DFT results

- Fe2Pd9Sn (P4/mmm, tetragonal): r2SCAN Fe-3d N(E_F) per eV per Fe atom 0.25, Pd-4d N(E_F) per eV per Pd atom 0.41, Sn-5s N(E_F) per eV per Sn atom 0.091, Sn-5p N(E_F) per eV per Sn atom 0.23
- Ac2MnCrO6 (Cmmm, orthorhombic): r²SCAN+U Mn-3d N(E_F) per eV per Mn atom 0.20, Cr-3d N(E_F) per eV per Cr atom 0.022, Ac-6d N(E_F) per eV per Ac atom 0.001, Ac-5f N(E_F) per eV per Ac atom 0.001, O-2p N(E_F) per eV per O atom 0.028
- RhPt9Sn2 (P4/mmm): r2SCAN Rh-4d N(E_F) per eV per Rh atom 2.00, Pt-5d N(E_F) per eV per Pt atom 0.84, Sn-5s N(E_F) per eV per Sn atom 0.11, Sn-5p N(E_F) per eV per Sn atom 0.16
- Cu4Au3Al (Immm): r2SCAN Cu-3d N(E_F) per eV per Cu atom 0.087, Au-5d N(E_F) per eV per Au atom 0.066, Al-3p N(E_F) per eV per Al atom 0.35
- V2WRu9 (R3m, rhombohedral): r2SCAN V-3d N(E_F) per eV per V atom 1.10, W-5d N(E_F) per eV per W atom 0.62, Ru-4d N(E_F) per eV per Ru atom 0.97
- BaSi6 (Im-3m, cubic): r2SCAN Ba-5d N(E_F) per eV per Ba atom 0.32, Si-3p N(E_F) per eV per Si atom 0.15
- Ga4Al3 (P63/m, hexagonal): r2SCAN Ga-4s N(E_F) per eV per Ga atom 0.099, Ga-4p N(E_F) per eV per Ga atom 0.27, Al-3p N(E_F) per eV per Al atom 0.23
- Zr6RuGe2 (P-62m, hexagonal): r2SCAN Zr-4d N(E_F) per eV per Zr atom 1.27, Ru-4d N(E_F) per eV per Ru atom 0.78, Ge-4s N(E_F) per eV per Ge atom 0.014, Ge-4p N(E_F) per eV per Ge atom 0.36
- CoAu2Zn8 (Immm, orthorhombic): r2SCAN Co-3d N(E_F) per eV per Co atom 0.80, Au-5d N(E_F) per eV per Au atom 0.037, Zn-3d N(E_F) per eV per Zn atom 0.005
- Ca8Al2Si (Immm, orthorhombic): r2SCAN Ca-3d N(E_F) per eV per Ca atom 0.32, Al-3p N(E_F) per eV per Al atom 0.11, Si-3p N(E_F) per eV per Si atom 0.087
- IrInSn3 (Pmma, orthorhombic): r2SCAN Ir-5d N(E_F) per eV per Ir atom 0.53, In-5s N(E_F) per eV per In atom 0.073, In-5p N(E_F) per eV per In atom 0.26, Sn-5s N(E_F) per eV per Sn atom 0.084, Sn-5p N(E_F) per eV per Sn atom 0.33
- InGeTe (R-3m, rhombohedral): r²SCAN+rVV10 In-5s N(E_F) per eV per In atom 0.002, In-5p N(E_F) per eV per In atom 0.005, Ge-4s N(E_F) per eV per Ge atom 0.003, Ge-4p N(E_F) per eV per Ge atom 0.012, Te-5s N(E_F) per eV per Te atom 0.001, Te-5p N(E_F) per eV per Te atom 0.017
- Sr2RhAs2 (C2/m, monoclinic): r²SCAN+rVV10 Sr-4d N(E_F) per eV per Sr atom 0.30, Rh-4d N(E_F) per eV per Rh atom 0.87, As-4s N(E_F) per eV per As atom 0.022, As-4p N(E_F) per eV per As atom 0.47
- BaZnIn (P63/mmc, hexagonal): r2SCAN Ba-5d N(E_F) per eV per Ba atom 0.26, Zn-3d N(E_F) per eV per Zn atom 0.004, In-5s N(E_F) per eV per In atom 0.012, In-5p N(E_F) per eV per In atom 0.38
- Sr2Zn4GaSi3 (P-4m2, tetragonal): r2SCAN Sr-4d N(E_F) per eV per Sr atom 0.24, Zn-3d N(E_F) per eV per Zn atom 0.014, Ga-4s N(E_F) per eV per Ga atom 0.089, Ga-4p N(E_F) per eV per Ga atom 0.34, Si-3p N(E_F) per eV per Si atom 0.32
- Hf6AlP2 (P-62m, hexagonal): r2SCAN Hf-5d N(E_F) per eV per Hf atom 0.31, Al-3p N(E_F) per eV per Al atom 0.048, P-3p N(E_F) per eV per P atom 0.032
- Fe3Pd6Au (P21/m, monoclinic): r2SCAN Fe-3d N(E_F) per eV per Fe atom 0.78, Pd-4d N(E_F) per eV per Pd atom 0.23, Au-5d N(E_F) per eV per Au atom 0.099
- Ti3Ta2Mo (P-1): r2SCAN Ti-3d N(E_F) per eV per Ti atom 1.25, Ta-5d N(E_F) per eV per Ta atom 1.09, Mo-4d N(E_F) per eV per Mo atom 0.55
- CaAg4Zn2Al (R-3m): r2SCAN Ca-3d N(E_F) per eV per Ca atom 0.50, Ag-4d N(E_F) per eV per Ag atom 0.039, Zn-3d N(E_F) per eV per Zn atom 0.006, Al-3p N(E_F) per eV per Al atom 0.37
- Ba4MgAg (P4/mmm): r2SCAN Ba-5d N(E_F) per eV per Ba atom 0.94, Ag-4d N(E_F) per eV per Ag atom 0.030
- YRhIr (Imma, orthorhombic): r2SCAN Y-4d N(E_F) per eV per Y atom 0.34, Rh-4d N(E_F) per eV per Rh atom 0.42, Ir-5d N(E_F) per eV per Ir atom 0.60
- CaZnGe (P-6m2): r2SCAN Ca-3d N(E_F) per eV per Ca atom 0.36, Zn-3d N(E_F) per eV per Zn atom 0.008, Ge-4s N(E_F) per eV per Ge atom 0.004, Ge-4p N(E_F) per eV per Ge atom 0.18
- SrPt2ZnGa (I-4m2, tetragonal): r2SCAN Sr-4d N(E_F) per eV per Sr atom 0.34, Pt-5d N(E_F) per eV per Pt atom 0.27, Zn-3d N(E_F) per eV per Zn atom 0.009, Ga-4s N(E_F) per eV per Ga atom 0.080, Ga-4p N(E_F) per eV per Ga atom 0.54
- Rb2UOs3O12 (C2, monoclinic): r2SCAN U-6d N(E_F) per eV per U atom 0.044, U-5f N(E_F) per eV per U atom 0.33, Os-5d N(E_F) per eV per Os atom 0.98, O-2p N(E_F) per eV per O atom 0.20